Simulation summary

Crystal	Symmetry	System	Theory	Calculated band gap [eV]	experimental value
PdLiIn2	Fm-3m, #225	-	hybrid DFT (HSE06)	0.00	-
Pb4SnSTe4	R-3m, #166	biaxial ε∥ = -1%, (10-10) plane	GW (G0W0@r2SCAN)	0.59	-
ordered In0.25Ga0.75As	Pmm2, #25	-	TASK	1.10	In0.25Ga0.75As (alloy, F-43m): band gap 1.18 eV (film, strained on GaAs, optical measurement)
Pt4Ag	C2/m, #12	-	DFT-PBEsol	0.00	-
Cu4Ni2Sn3Sb3	R32, #155	-	TPSS	0.00	-
scheelite-type lead molybdate	-	at 3 GPa	r2SCAN+rVV10+SOC	2.64	-
ZrTiSe3Te	P3m1, #156	-	LDA+SOC	0.00	-
LaRu2Ge2	I4/mmm, #139	-	HISS	0.00	-
Sc2PN	P4/mmm, #123	at 3 GPa	HSE12	0.00	-
PdPtNi2	P4/mmm, #123	-	DFT (LDA)	0.00	-
Mo10AlSn	C2/m, #12	-	HSEsol+SOC	0.00	-
Ga3AlP2Sb2	Cmm2, #35	+3% axial strain in the [001] direction	hybrid DFT (HSE06)	0.85	-
GaAlIn2Sb4	Cm, #8	-	DFT-PBEsol	0.00	-
InGaAl2N4	R3m, #160	biaxial ε∥ = -3.6%, (0001) plane	DFT (r2SCAN)	1.17	-
TlSrFCl2	P21/m, #11	using the TlCdFCl2 cell parameters	hybrid DFT (HSE06)	5.17	-
ordered Cd0.5Zn0.5S	R3m, #160	uniaxial strain ∥ [0001]: -2.4%, transverse dimensions constant	DFT-PBEsol	1.35	-